{"compound": "WNiIrCo", "space_group": "#40", "method": "r2SCAN meta-GGA", "remark": "doubtful: the cells may be in different spin or electronic states, so their differences needn't come from the stated change", "excess enthalpy over a mechanical mixture of Ama2 WIr2Co and Ama2 WNi2Co [meV atom⁻¹]": -9.819}